Simulation summary

We ran r2SCAN molecular dynamics on the Ge PKA in ordered Si0.5Ge0.5 [No. 216] (bonded to 4 Si, 144-atom cell at 0 K, kicked about 3° off [110], 33° from pointing at a bonded neighbour, on a line that passes 0.2 Å from the Ge atom 3.9 Å ahead) (remark: not checked against measurements; the damage is inferred, as a replacement chain ran right across the periodic cell) and found that its threshold displacement energy (for any lasting damage) is 26.0 eV and its threshold displacement energy (for a Frenkel pair, not necessarily of the struck atom) is 26.0 eV.
When the Si PKA in Si [No. 227] (bonded to 4 Si, 144-atom cell at 0 K, kicked about 3° off [-1-1-1], 69° from pointing at a bonded neighbour, on a line that passes 2.0 Å from the Si atom 4.0 Å ahead) is calculated with r2SCAN molecular dynamics (remark: not checked against measurements; may be too low, as the damage wasn't relaxed), the threshold displacement energy (for any lasting damage) is 10.4 eV and the threshold displacement energy (for a Frenkel pair, not necessarily of the struck atom) is 10.4 eV.
When the O PKA in O2 Si1 (α-quartz structure, bonded to 2 Si, 180-atom cell at 0 K, kicked along [-0.37 -0.63 1 -0.83], 23° from pointing at a bonded neighbour, on a line that passes 0.6 Å from the Si atom 1.5 Å ahead) is calculated with r2SCAN molecular dynamics (remark: this method missed its lab check in oxides; the damage lies in a narrow window, as a stronger kick left none), the threshold displacement energy (for any lasting damage) is 34.2 eV and the threshold displacement energy (for a Frenkel pair, not necessarily of the struck atom) is 41.0 eV.
We ran r2SCAN molecular dynamics on the O PKA in Hf1 O2 (monoclinic baddeleyite structure, axes a < b < c, β = 99°, bonded to 3 Hf, 192-atom cell at 0 K, kicked about 3° off the line of one of its bonds, away from that neighbour, 33° from pointing at a bonded neighbour, 112° from the c axis, on a line that passes 1.0 Å from the O atom 2.3 Å ahead) (remark: this method missed its lab check in oxides) and found that its threshold displacement energy (for any lasting damage) is 28.4 eV and its threshold displacement energy (for a Frenkel pair, not necessarily of the struck atom) is 28.4 eV.